r²SCAN+D3(BJ) predicts that a neutral Li interstitial in orthorhombic Cs₄Au₂AsBi (Amm2, #38) (32-atom cell, from the pure elements) (remark: doubtful) has a formation energy of 1.09 eV.
DFT-PBEsol predicts that tetragonal intermetallic CrCo₅Ga₄(110) surface (P4/mmm, #123) (8.0 Å film) has a net magnetic moment of 0.15 μB/atom.
DFT-PBEsol predicts that the (001) surface plane of monoclinic SrLa₂SnO₆ (strontium lanthanum tin oxide) (P2₁/c, #14) (6.0 Å film) has a surface energy of 0.73 J/m2.
MACE-MPA-0 (machine-learned potential) gives Zr2ScRhCu2Al3 (Amm2) a bulk modulus of 102 GPa.
DFT-r2SCAN gives Co replacing In in InSb (indium antimonide) (1 in 16) (remark: doubtful: the moment doesn't fit the electron count, so bands are partly filled on this k-mesh) a net spin moment of the cell of 2.889 μB and a largest spin moment on one atom of 2.144 μB.
DFT-r2SCAN gives cubic NaAu₃HfTe₄ (sodium gold hafnium telluride) (P4̄3m, #215) a calculated widest gap near the Fermi level of 0.827 eV and a calculated gap between filled and empty levels of 0.827 eV.
DFT (LDA) gives InAl3Sb4 (Cm) a calculated band gap of 0.86 eV.
MS1 predicts that orthorhombic ordered AlP₀.₅As₀.₅(100) surface (Pmn2₁, #31) (5.9 Å film) (remark: doubtful: it includes the strain energy of another functional's geometry) has a surface energy of 0.90 J/m2.
AM05 predicts that a (001) thin film of intermetallic SrCa₄Au₂ (about 8 Å thick (on the ordered crystal's own axes), with Y for the outermost Ca) has a calculated band gap of 0.00 eV.
HISS gives a 2D sheet of monoclinic PtSn₄S₃Se₇ (Cm, #8) (1 layer) a calculated smallest direct gap of 1.915 eV and a hole mass (harmonic mean over directions) of 0.483 m_e.
DFT-r2SCAN predicts that cubic intermetallic NbCr (Pm3̄m, #221) has a density of states within about 0.4 eV of the Fermi level of 1.030 states/eV per atom.
WC predicts that trigonal intermetallic ScPd₂In₂(0001) surface (P3̄m1, #164) (5.5 Å film) has a work function of 4.32 eV.